Compound & Space group & System & Theory & Result \\
\hline
orthorhombic Ir$_3$Al$_5$Rh & Imm2, no. 44 & lattice parameters set to RhCo$_5$Ir$_3$ values & PBEsol & avg. NN distance r$_{NN}$ 2.437 angstrom; ⟨d$_{NN}$⟩ (Al site, 12-fold coordination) 2.565 angstrom \\
15R-ZnS & R3m, no. 160 & biaxially strained by +4.5% in the (0001) plane, cell otherwise fixed & r²SCAN & avg. NN distance r$_{NN}$ 2.372 angstrom; minimum first-shell distance around S 2.370 angstrom; longest S–X distance (X = first-shell neighbor) 2.416 angstrom \\